DFT results

formula	case	method	remark	log10 of an upper bound on the high-pressure rate constant in s⁻¹ (200 °C)	log10 of an upper bound on the high-pressure rate constant in s⁻¹ (300 °C)	log10 of an upper bound on the high-pressure rate constant in s⁻¹ (400 °C)
gas-phase reaction InEt2(hmds) → InEt(hmds) + Et	hmds: bis(trimethylsilyl)amido	a collision-limit estimate on r2SCAN-D4//PBE0-D3(BJ)	not checked against measurements	-2.7	1.3	4.2
gas-phase reaction Sc(SH)3 → Sc(SH)2 + SH	-	a collision-limit estimate on r2SCAN-D4//PBE0-D3(BJ)	not checked against measurements	-24.8	-17.3	-12.1
the gas-phase reaction TaCl5(NH2Me) → TaCl5 + MeNH2	-	a collision-limit estimate on ωB97M-V//PBE0-D3(BJ)	not checked against measurements	3.7	6.2	7.9
gas-phase reaction GeHMe3 → GeHMe2 + Me	-	a collision-limit estimate on ωB97M-V//PBE0-D3(BJ)	not checked against measurements	-17.9	-11.5	-7.0
gas-phase reaction Al(mmp)3 → Al(mmp)2 + mmp	mmp: 1-methoxy-2-methyl-2-propoxo	a collision-limit estimate on r2SCAN-D4//PBE0-D3(BJ)	not checked against measurements	-32.0	-22.6	-16.1
gas-phase reaction [ZnMe(OMe)]2 → 2 ZnMe(OMe)	-	a collision-limit estimate on PBE0-D3(BJ)	not checked against measurements	1.6	4.4	6.5
gas-phase reaction WF5Br → WF5 + Br	-	a collision-limit estimate on PBE0-D3(BJ)	not checked against measurements	-9.9	-5.1	-1.8
the gas-phase reaction ZrF4(NHMe2) → ZrF4 + HNMe2	-	a collision-limit estimate on CCSD(T)//PBE0-D3(BJ)	not checked against measurements	5.2	7.4	9.0
gas-phase reaction Zn(OiPr)2 → Zn(OiPr) + OiPr	-	a collision-limit estimate on CCSD(T)//PBE0-D3(BJ)	not checked against measurements	-22.0	-14.7	-9.5
the gas-phase reaction Ni(PF3)2 → Ni(PF3) + PF3	-	a collision-limit estimate on ωB97M(2)//PBE0-D3(BJ)	not checked against measurements	-2.0	1.5	3.9
the gas-phase reaction [Al(OEt)3]2 → 2 Al(OEt)3	-	a collision-limit estimate on ωB97M-V//PBE0-D3(BJ)	not checked against measurements	-10.1	-4.7	-0.9
gas-phase reaction TeH(CF3) → TeH + CF3	-	a collision-limit estimate on ωB97M(2)//PBE0-D3(BJ)	not checked against measurements; spin-orbit coupling is treated only roughly	-6.6	-2.5	0.4
gas-phase reaction Sr(OiPr)2 → Sr(OiPr) + OiPr	-	a collision-limit estimate on r2SCAN-D4//PBE0-D3(BJ)	not checked against measurements	-22.2	-15.1	-10.1
gas-phase reaction Hf(NMe2)3(hmds) → Hf(NMe2)3 + hmds	hmds: bis(trimethylsilyl)amido	a collision-limit estimate on PBE0-D3(BJ)	not checked against measurements	-30.2	-21.2	-14.9
the gas-phase reaction [Sc(SMe)3]2 → 2 Sc(SMe)3	-	a collision-limit estimate on r2SCAN-D4//PBE0-D3(BJ)	not checked against measurements	-6.8	-1.9	1.5
the gas-phase reaction P(vinyl)Cl2 → PCl2 + vinyl	-	a collision-limit estimate on ωB97M(2)//PBE0-D3(BJ)	not checked against measurements	-17.8	-11.3	-6.8